Computed values

* CrF₅Rb₂ (P4/mmm, no. 123), under biaxial strain of +4.5% in the (001) plane: r2SCAN+rVV10 calculated VBM–CBM gap 2.91 eV
* AsBi₃NbTa₃ (Cm, no. 8): PBEsol calculated VBM–CBM gap 0.00 eV
* AlAsSeSi (P3m1, no. 156), -1% [112̄0] uniaxial strain: optB88-vdW lowest Γ-point phonon frequency excluding acoustic modes (imaginary reported as negative) 67.32 1/cm
* Li₃Tl (Fm3̄m, no. 225), at 1.5 GPa: PBEsol lowest Γ-point phonon frequency excluding acoustic modes (imaginary reported as negative) 202.7 1/cm
* Rh₂SnY (I4/mmm, no. 139): HSE06 D(E) averaged from about 0.2 eV below to about 0.2 eV above EF 0.257 states/eV per atom, average vF 7.712 10⁵ m/s
* HfRhCuSn (F-43m): LDA D(E) averaged from about 0.2 eV below to about 0.2 eV above EF 0.291 states/eV per atom, average vF 2.899 10⁵ m/s
* In₂PSb (I4̄2d, no. 122): PBEsol lowest Γ-point phonon frequency excluding acoustic modes (imaginary reported as negative) 45.49 1/cm, lattice thermal conductivity (κxx + κyy + κzz)/3 at 300 K 11.75 W/m-K, phonon thermal conductivity κph in the plane normal to c at 300 K 11.89 W/m-K, phonon thermal conductivity along the c-axis at 300 K 11.47 W/m-K, directionally averaged lattice thermal conductivity at 300 K without isotope scattering 11.79 W/m-K
* Se₂Ti₃ (I4/mmm, no. 139), with the lattice vectors of Hf₃Se₂: LAK D(E) averaged from about 0.2 eV below to about 0.2 eV above EF 0.511 states/eV per atom